Calculated properties

the reaction Si3H8* → SiH3SiH2SiH2* + H* on Si-terminated tetragonal MoSi2(112) precovered with 4.0 N(CH3)2 per nm² (1.24 nm² cell) was studied in harmonic transition-state theory on optB88-vdW//rev-vdW-DF2 (remark: the same calculation in rev-vdW-DF2 missed its lab check on clean surfaces' barriers), where its log10 of the forward rate constant in s⁻¹ (200 °C) equals 2.9, its log10 of the forward rate constant in s⁻¹ (300 °C) equals 4.5, its log10 of the forward rate constant in s⁻¹ (400 °C) equals 5.7, its log10 of the backward rate constant in s⁻¹ (300 °C, per site at unit coverages) equals 1.8 and its log10 of the reaction probability per collision from the gas (300 °C, if the layer doesn't block it) equals -7.3.